| Compound | System | Theory | Remark | Change in specific resistance relative to the clean grain boundary [fΩ m²] | Specific resistance [fΩ m²] | Average reflection probability R [%] | Specific Landauer conductance (per unit area) [×10¹⁵ S/m²] |
|---|---|---|---|---|---|---|---|
| Ta at the Σ11 STGB (boundary plane (113), tilt axis [1-10]) in fcc Cu | dopant on Cu site, 3.14 dopant atoms/nm² | LAK + Landauer transport | the same calculation in r2SCAN missed its lab check on pure metals' clean boundaries; may not be converged | 0.862 | 0.929 | 51.2 | 0.5516 |
| H at the (210)[001] Σ5 STGB of bcc Mo | interstitial segregant, 1.13 atoms/nm² of boundary | LAK + Landauer transport | the same calculation in r2SCAN missed its lab check on pure metals' clean boundaries; may not be converged | 0.016 | 1.01 | 54.0 | 0.5362 |